First-principles data

BeCdSi2As4 in I-4 (-0.75% uniaxial strain along [001]) was studied in DFT (PBEsol), where its atomic volume equals 21.1 Å^3/atom. Within TM, rhombohedral Li4HgN2 in R-3m is found to have an atomic volume of 10.8 Å^3/atom. Within DFT (PBEsol), rhombohedral SnCd3SeTe3 in R3m is found to have an atomic volume of 33.0 Å^3/atom. orthorhombic LiRhF4 in Cmmm was studied in Hartree-Fock+SOC, where its atomic volume equals 11.6 Å^3/atom. tetragonal ordered Hg0.2Zn0.8Te in I-4m2 was studied in r²SCAN-L, where its atomic volume equals 30.1 Å^3/atom. ZrV5Ga2N2 in Amm2 was studied in PET-MAD-S 1.6 (machine-learned potential), where its atomic volume equals 12.5 Å^3/atom. Within rSCAN, trigonal InAl2NP2 in P3m1 is found to have an atomic volume of 18.5 Å^3/atom. Within r2SCAN meta-GGA, trigonal InAl5AsSb5 in P3m1 (at a pressure of 1.5 GPa) is found to have an atomic volume of 28.5 Å^3/atom. Within B3LYP, Sr2Sc3InO8 in Cm is found to have an atomic volume of 13.1 Å^3/atom. In2Al4P3As3 in P3m1 (+2% biaxial strain in the (0001) plane) was studied in GFN1-xTB (tight binding), where its atomic volume equals 23.8 Å^3/atom. Within HSE06 hybrid DFT, Pt2CuAl2 in P3m1 is found to have an atomic volume of 15.7 Å^3/atom. tetragonal TiMo4Al3 in I4/mmm was studied in PET-OMat-S (machine-learned potential), where its atomic volume equals 15.5 Å^3/atom.